Computed values

the gas-phase ion-pair formation e⁻ + FeCl(CO)2 → FeCl(CO)⁻ + CO⁺ + e⁻ was studied in CCSD(T)//ωB97X-D3(BJ) (remark: not checked against measurements; a ground state's spin is unsure), where its thermodynamic energy threshold E$_{thr}$ at 0 K equals 13.05 eV.
electron-attachment-induced CO loss from gas-phase PtCl(CO) giving PtCl⁻ was studied in PBE0-D3(BJ)//ωB97X-D3(BJ) (remark: not checked against measurements), where its thermodynamic energy threshold E$_{thr}$ at 0 K equals 0.67 eV.